Q: What does r²SCAN molecular dynamics give for the recoil ejection of SiBr from the surface of initially bare Si(100), with buckled dimers (p(2×2)), then modified (added HBr: 1.7 per nm²) (kick along the outward normal to the group SiBr as a whole, which has 3 Si-Si bonds to the surface and whose Si lies 2.08 Å below the highest atom, 1.18 nm² cell at 0 K, one trajectory after a recoil of 18.89 eV)?
A: The E$_{k}$ of SiBr normal to the surface (t = 72.46 fs) is 9.67 eV, the E$_{k}$ of SiBr normal to the surface (t = 84.42 fs) is 9.07 eV, the E$_{k}$ of SiBr normal to the surface (t = 96.98 fs) is 8.63 eV, the E$_{k}$ of SiBr normal to the surface (t = 110.08 fs) is 8.35 eV and the E$_{k}$ of SiBr normal to the surface (t = 123.28 fs) is 8.20 eV.